DFT results

* clean strained Si(001)-(2×1), ε_∥ = +3.0%, neutral Te atom on Si's site, 2.51 nm² cell: rev-vdW-DF2//r²SCAN+rVV10 (remark: r2SCAN+rVV10 missed its lab check; its electronic state is in doubt) segregation energy from the ninth atomic layer to the third atomic layer (between the dimer rows) (negative if favourable) -0.69 eV, segregation energy from the ninth atomic layer to the third atomic layer (under a dimer row) (negative if favourable) -0.66 eV, segregation energy from the ninth atomic layer to the fourth atomic layer (between the dimer rows) (negative if favourable) -0.60 eV, segregation energy from the ninth atomic layer to the sixth atomic layer (negative if favourable) -0.33 eV